DFT results

| compound | symmetry | method | volume [Å³ per atom] |
|---|---|---|---|
| PaUTi | P63/mmc | PBE | 20.1 |